Calculated properties

DFT-PBEsol run on NbV2P in Cmcm, -3% biaxial strain in the (001) plane finished: average volume per atom = 13 Å³/atom
evGW0@r2SCAN run on SnIBr2 in C2/m, no. 12, (001) biaxial strain, ε∥ = -3%, ε⊥ = 0 finished: theoretical band gap = 4.4 eV
WC run on Mg2LuSbO6 in R3, no. 146 (remark: doubtful: it includes the strain energy of another functional's geometry) finished: formation energy from the elements = -2.5 eV/atom
DFT-HSE06 run on Hg4Se3Te in R3m, no. 160, under biaxial strain of -1% in the (0001) plane finished: theoretical band gap = 0.0 eV